| Crystal | Case | Functional | Result |
|---|---|---|---|
| single Sn atom on freestanding 1T-PtSe2 monolayer with two Se vacancies at nearest sites on opposite faces | at the preferred binding site | r²SCAN+rVV10 | normal distance to the central plane of the 2D layer 1.15 Å; Sn Bader charge 0.95 e; m_Hirshfeld(Sn) 0.00 μB; net magnetic moment (spin) 0.0 μB; shortest Sn-Pt distance 2.52 Å |
| one Si atom on free-standing graphene bearing a 21.8° tilt boundary built from pentagons and heptagons | landing-site geometry | r²SCAN+rVV10 | d⊥ from the sheet midplane 1.86 Å; Bader charge q on the Si atom 1.12 e; magnetic moment of Si inside the projector-augmented-wave sphere 0.00 μB; nearest-neighbour Si(guest)–C(sheet) separation 2.11 Å; maximum displacement of the membrane atoms 0.21 Å; net spin moment 0.00 μB |